DFT results

compound & symmetry & method & formation energy from the elements [eV atom⁻¹] \\
\hline
CsK2Te6 & C2/m & r2SCAN+rVV10 & -0.68 \\